{"compound": "Ca6SiGeO2", "space_group": "Fm-3m, No. 225", "method": "r2SCAN", "remark": "doubtful: the cell and its end members may not have kept one structure", "excess enthalpy over a mechanical mixture of Pm-3m Ca3GeO and Pm-3m Ca3SiO [meV atom⁻¹]": 0.003}